Computed values

Formula  Space group  Case  Theory  Remark  Result
α-quartz SiO2  P3221  S on O's site next to interstitial Li, net spin 1 μB at charge 0 and 0 μB at charge -1  DD-r2SCAN  one charge is never the lowest (negative U)  transition level above valence band (0/-1) 7.42 eV; transition level below conduction band (0/-1) 3.16 eV
intermediate of the gas-phase oxidative addition NbCp(CO)3 + SiH2Cl2 → NbH(SiHCl2)Cp(CO)3  -  2S+1 = 1, both reactant-side and product-side bonds present  r2SCAN-D4//ωB97X-D3(BJ)  not checked against measurements  enthalpy at 298 K relative to the separated reactants -102.2 kJ/mol
Si3N4 (silicon nitride)  P31c  α-Si3N4-type, uniaxial-stress tension in the [0001] direction, remaining stresses relaxed  r²SCAN  -  strain energy (at 15% tensile strain) 251.2 meV/atom; strain energy (at 17.5% tensile strain) 328.6 meV/atom; strain energy (at 20% tensile strain) 411.6 meV/atom; strain energy (at 22.5% tensile strain) 498.8 meV/atom; strain energy (at 25% tensile strain) 588.2 meV/atom; strain energy (at 27.5% tensile strain) 677.5 meV/atom
m-hafnium oxide  -  Y-vacancy pair (Y_Hf–V_O), O sublattice position coordinated by 3 Hf atoms, mean separation 2.08 Å, total spin magnetization 1 μB (charge state 0), 0 μB (charge state -1)  HISS  this method missed its lab check  transition level above valence band (0/-1) 5.19 eV; transition level below conduction band (0/-1) 1.38 eV